Computed values

formula & space group & case & functional & remark & result \\
\hline
Ru deposited on Ga$_{2}$AsP(001) & - & - & r²SCAN with HSE06 band edges & this method failed a lab check: a barrier's change between two contacts on one III–V crystal; this method failed a lab check: a barrier's change between two nitrides or other such compounds on Si or Ge & hole barrier 0.76 eV \\
CuAu-ordered GaAlN$_{2}$ & - & - & r2SCAN & signs depend on the cell's orientation & ions' part of the Pockels coefficient (r51) -0.71 pm/V; ions' part of the Pockels coefficient (r13) -0.65 pm/V \\
Cs$_{3}$LiCd$_{2}$F$_{9}$ & P$\bar{3}$m1 & - & r2SCAN & - & Curie temperature 84 K \\
La$_{2}$CoPtN & P4/mmm & - & r²SCAN+SOC & - & magnetic anisotropy constant 0.35 MJ/m³; magnetic anisotropy energy 0.22 meV per magnetic atom \\
Ag$_{5}$Cr$_{2}$F$_{12}$ & C2/m & - & r²SCAN+U shifted to the HSE06 gap & - & refractive index at 589 nm 1.81 \\
PrIr3B2 & P6/mmm, No. 191 & - & r2SCAN & - & field gradient Vzz (Ir) 11.1 ×10²¹ V/m²; field gradient's asymmetry (Ir) 0.41; quadrupole coupling size (Ir) 218 MHz; highest NQR line (Ir) 112 MHz; field gradient Vzz (B) -0.13 ×10²¹ V/m² \\
Al$_{2}$AsP & P$\bar{4}$m2 & arsenic interstitial & r²SCAN with HSE06 band edges & further charges may be stable & transition level above valence band (+1/0) 0.95 eV; transition level below conduction band (+1/0) 0.97 eV \\
ZnInGaO4 & R3m & interstitial K, in the growth that favours it most & r²SCAN with HSE06 band edges & - & formation energy with Fermi level in mid gap 2.88 eV \\
V$_{2}$RuPt$_{2}$ & C2/m & - & r²SCAN+SOC & - & orbital moments (spins along b, V) 0.017 μB; orbital moments (spins along b, Ru) 0.035 μB; orbital moments (spins along [4 0 −1], V) 0.027 μB; orbital moments (spins along [4 0 −1], Ru) 0.034 μB \\
Ga$_{3}$AsTeSe$_{2}$ & Cm & - & r²SCAN+rVV10 & - & rms displacement at 298 K (Te, a) 0.100 Å; rms displacement at 298 K (Te, b) 0.101 Å; rms displacement at 298 K (Te, c) 0.108 Å; rms displacement at 298 K (Se, a) 0.105 Å; rms displacement at 298 K (Se, b) 0.130 Å; rms displacement at 298 K (Se, c) 0.099 Å \\
Rb2SbB3O8 & P21/c & Be on B's site, site 4e at 0.1 0.17 0.71 & HSE06 & further charges may be stable & transition level above valence band (+1/0) 0.55 eV; transition level below conduction band (+1/0) 5.12 eV \\
C$_{7}$H$_{7}$NO$_{6}$Sr & P$\bar{1}$ & nitrogen vacancy & r²SCAN+rVV10 with HSE06 band edges & - & unpaired electrons (charge +1) 2 \\
sodium aluminum tungstate (NaAlW$_{2}$O$_{8}$) & C2/c & - & r2SCAN & - & rms displacement along one axis at 298 K (Na) 0.141 Å; rms displacement along one axis at 298 K (Al) 0.084 Å; rms displacement along one axis at 298 K (W) 0.084 Å; rms displacement along one axis at 298 K (O) 0.117 Å \\
CaMnAl$_{4}$ & Pmma & - & r²SCAN+SOC & - & magnetic anisotropy constant 0.017 MJ/m³; magnetic anisotropy energy 0.011 meV per magnetic atom; magnetic anisotropy field 0.16 T; magnetic hardness parameter 0.55 \\
stannite Cu$_{2}$HgSiTe$_{4}$ & - & antisite silicon on the copper sublattice & HSE06 & - & transition level above valence band (+3/+1) 0.15 eV; transition level below conduction band (+3/+1) 0.75 eV; transition level below conduction band (+1/-1) 0.22 eV \\
Fe$_{3}$Co$_{4}$Pt & P4/mmm & - & r2SCAN & - & field gradient Vzz (Pt) 3.11 ×10²¹ V/m²; field gradient's asymmetry (Pt) 0.00 \\
HfFeIr$_{4}$Zn$_{2}$ & P4/mmm & Ir-193 Moessbauer spectrometry & r2SCAN & - & quadrupole splitting (Ir) -0.49 mm/s; field gradient Vzz (Ir) -2.92 ×10²¹ V/m²; field gradient's asymmetry (Ir) 0.74 \\
Sr2AuGeSi2 & Fmmm & - & r2SCAN & - & field gradient Vzz (Au) 35.9 ×10²¹ V/m²; field gradient's asymmetry (Au) 0.37; quadrupole coupling size (Au) 475 MHz; highest NQR line (Au) 243 MHz \\
Sr$_{2}$YAg & P4mm & - & r2SCAN & - & volume 37.4 Å³ per atom \\
CoSi$_{2}$(111)/BiOBr monolayer & - & - & r²SCAN+rVV10 with HSE06 band edges & this method failed a lab check: a barrier's change between two contacts, against spectra & electron barrier -0.057 eV \\
La3Pt2Zn4 & C2/m & - & r2SCAN & - & field gradient Vzz (Pt) 33.1 ×10²¹ V/m²; field gradient's asymmetry (Pt) 0.35 \\
La5Mn2B6 & R-3m & - & r2SCAN & - & quadrupole coupling size (B) 0.492 MHz; highest NQR line (B) 0.247 MHz \\
PdAuAl2 & P4/mmm & 197Au Mössbauer spectrum & r2SCAN & - & quadrupole splitting (Au) -0.54 mm/s; field gradient Vzz (Au) -5.09 ×10²¹ V/m²; field gradient's asymmetry (Au) 0.00 \\
F-43m YNiBi(110) on Fd-3m C(110) & - & - & r²SCAN+rVV10 & - & work of separation 2.83 J/m²; interface dipole -1.64 eV \\
MoFe$_{4}$Al$_{3}$ & P4/mmm & - & r²SCAN+SOC & - & orbital moments (spins along c, Fe) 0.054 μB; orbital moments (spins along [1 −1 0], Fe) 0.060 μB \\
MnOF2 & P21/c & - & r²SCAN+U & - & electron density of states mass 8.2 m_e; effective density of conduction states at 300 K 5.9e+20 per cm³; distance to the next conduction band of its spin 0.05 eV; hole mass 10 m_e; hole density of states mass 13 m_e; effective density of valence states at 300 K 1.2e+21 per cm³ \\
La3Ni2Pt7 & R-3m & - & r²SCAN+SOC & - & orbital moments (spins along c, Ni) 0.022 μB; orbital moments (spins along a, Ni) 0.012 μB \\
RbPrTe$_{4}$ & P4/nbm & - & r²SCAN+rVV10 and r²SCAN & - & electron polaron mass 0.54 m_e \\
BaIr$_{3}$Ge$_{2}$ & P6/mmm & Ir-193 Moessbauer spectrometry & r2SCAN & - & quadrupole splitting (Ir) 0.91 mm/s; field gradient Vzz (Ir) 5.82 ×10²¹ V/m²; field gradient's asymmetry (Ir) 0.32 \\
Ni2IrSn4 & C2/m & - & r2SCAN & - & field gradient Vzz (Ir) 13.6 ×10²¹ V/m²; field gradient's asymmetry (Ir) 0.66 \\
ζ-FeZn$_{13}$ & - & - & r²SCAN+SOC & - & magnetic anisotropy constant 0.0035 MJ/m³; magnetic anisotropy energy 0.0043 meV per magnetic atom \\
Tl$_{2}$NiI$_{2}$Cl$_{2}$ & Fmmm & - & r²SCAN+U+rVV10 & - & sizes of spin moments (with spin-orbit coupling, Ni) 1.62 μB \\